Simulation summary

amorphous Ga-Zn oxide (Ga:Zn = 1:1), O atom (of a hydroxyl; neighbours Ga at 1.98 Å (which has 5 O), Zn at 2.08 Å (5 O), Zn at 2.25 Å (5 O); H at 0.983 Å; 0.98 Å from the defect) at interstitial H (charge +1; as a hydroxyl; nearest metals Zn at 2.5 Å, Ga at 2.5 Å, Zn at 2.5 Å, Zn at 2.6 Å and Ga at 2.8 Å), 1 eV broadening, energy scale calibrated to ZnO's measured peak / LAK with a full core hole on r2SCAN geometries (remark: not checked against measurements; a learned potential made the glass; includes a lasting rearrangement of the glass) / peak cross-section of the O K-edge absorption (1st of 2 peaks): 1.26 Mb / peak cross-section of the O K-edge absorption (2nd of 2 peaks): 0.97 Mb
amorphous InGaZnO4 of low density (4.75 g/cm³), O atom (neighbours Ga at 1.83 Å (which has 4 O), Ga at 1.96 Å (5 O), In at 2.10 Å (6 O)), defect-free, quenched sample 6, 1 eV broadening, energy scale calibrated to ZnO's measured peak / LAK with a full core hole on r2SCAN geometries (remark: not checked against measurements; a learned potential made the glass) / peak cross-section of the O K-edge absorption (1st of 3 peaks): 0.96 Mb / peak cross-section of the O K-edge absorption (2nd of 3 peaks): 0.74 Mb / peak cross-section of the O K-edge absorption (3rd of 3 peaks): 0.57 Mb
a-In-Zn-O (cation ratio In:Zn = 5:1), O atom (neighbours Zn at 2.03 Å (which has 4 O), In at 2.15 Å (5 O), In at 2.28 Å (5 O), In at 2.32 Å (5 O); 2.6 Å from the defect) at an O vacancy (charge +2; the missing O was bonded to 4 In and 1 Zn; nearest metals Zn at 2.2 Å, In at 2.5 Å, In at 2.6 Å, In at 2.7 Å and In at 2.8 Å), spectral broadening 1 eV, measured ZnO peak used as the energy calibration standard / LAK with a full core hole on r2SCAN geometries (remark: not checked against measurements; a learned potential made the glass) / peak cross-section of the O K-edge absorption (1st of 3 peaks): 1.04 Mb / peak cross-section of the O K-edge absorption (2nd of 3 peaks): 0.74 Mb / peak cross-section of the O K-edge absorption (3rd of 3 peaks): 0.42 Mb
amorphous In-Ga oxide (In:Ga = 1:5), mean spectrum of 8 random O atoms, defect-free, quenched sample 2, 1 eV broadening, energy scale calibrated to ZnO's measured peak / r2SCAN with a full core hole (remark: not checked against measurements; a learned potential made the glass) / peak cross-section of the O K-edge absorption (1st of 2 peaks): 1.18 Mb / peak cross-section of the O K-edge absorption (2nd of 2 peaks): 0.80 Mb
amorphous In-Zn oxide (In:Zn = 1:5), O atom (neighbours Zn at 1.93 Å (which has 3 O), Zn at 1.94 Å (4 O), Zn at 2.01 Å (4 O), Zn at 2.13 Å (4 O); 1.95 Å from the defect) at an O vacancy (charge +2; the missing O was bonded to 4 Zn; nearest metals Zn at 2.1 Å, Zn at 2.4 Å, Zn at 2.5 Å, Zn at 3.1 Å and Zn at 3.2 Å), 1 eV broadening, energy scale calibrated to ZnO's measured peak / r2SCAN with a full core hole (remark: not checked against measurements; a learned potential made the glass; includes a lasting rearrangement of the glass) / peak cross-section of the O K-edge absorption (1st of 2 peaks): 1.18 Mb / peak cross-section of the O K-edge absorption (2nd of 2 peaks): 0.61 Mb
a-InGaZnO (In:Ga:Zn = 5:1:3), O atom (neighbours Ga at 1.93 Å (which has 4 O), Zn at 2.09 Å (5 O), In at 2.15 Å (5 O), In at 2.18 Å (6 O)), melt-quench model no. 2, without defects, 1 eV smearing, energy calibration from the experimental ZnO peak position / r2SCAN with a full core hole (remark: not checked against measurements; a learned potential made the glass) / peak cross-section of the O K-edge absorption (1st of 3 peaks): 1.02 Mb / peak cross-section of the O K-edge absorption (2nd of 3 peaks): 0.90 Mb / peak cross-section of the O K-edge absorption (3rd of 3 peaks): 0.88 Mb
a-In-Ga-O (cation ratio In:Ga = 1:2), O atom (neighbours Ga at 1.88 Å (which has 5 O), In at 2.06 Å (6 O), In at 2.17 Å (6 O); 3.12 Å from the defect) at an O vacancy (charge 0; the missing O was bonded to 3 Ga; nearest metals Ga at 1.5 Å, Ga at 1.5 Å, Ga at 2.4 Å, Ga at 3.0 Å and Ga at 3.0 Å), spectral broadening 1 eV, measured ZnO peak used as the energy calibration standard / r2SCAN with half a core hole (remark: not checked against measurements; a learned potential made the glass) / peak cross-section of the O K-edge absorption (1st of 5 peaks): 0.87 Mb / peak cross-section of the O K-edge absorption (2nd of 5 peaks): 0.98 Mb / peak cross-section of the O K-edge absorption (3rd of 5 peaks): 0.90 Mb / peak cross-section of the O K-edge absorption (4th of 5 peaks): 0.71 Mb / peak cross-section of the O K-edge absorption (5th of 5 peaks): 0.59 Mb
amorphous In-Ga oxide (In:Ga = 1:1), O atom (of a hydroxyl; neighbours Ga at 1.98 Å (which has 5 O), In at 2.03 Å (4 O); H at 0.990 Å; 0.99 Å from the defect) at interstitial H (charge +1; as a hydroxyl; nearest metals In at 2.4 Å, Ga at 2.4 Å, Ga at 2.5 Å, In at 2.6 Å and In at 3.8 Å), 1 eV broadening, energy scale calibrated to ZnO's measured peak / r2SCAN with half a core hole (remark: not checked against measurements; a learned potential made the glass) / peak cross-section of the O K-edge absorption (1st of 4 peaks): 0.46 Mb / peak cross-section of the O K-edge absorption (2nd of 4 peaks): 0.81 Mb / peak cross-section of the O K-edge absorption (3rd of 4 peaks): 1.12 Mb / peak cross-section of the O K-edge absorption (4th of 4 peaks): 1.05 Mb